First-principles data

Cu2SbTe (Amm2) / PBEsol / unit-cell edge length a: 4.342 Å / b: 5.134 Å / unit cell dimension c: 7.279 Å / density: 7.706 g/cm3 / ⟨dNN⟩: 2.552 Å
PdTeSe (P3m1) / r2SCAN / unit-cell edge length a: 3.922 Å / unit cell dimension c: 5.074 Å / density: 7.689 g/cm3 / ⟨dNN⟩: 2.618 Å / mean nearest-neighbour (NN) distance of palladium for a coordination number of 6: 2.630 Å